PET-OMat-S (machine-learned potential) gives Au₂In₂S₃Te in C2, No. 5 a volume of 28.0 Å^3/atom.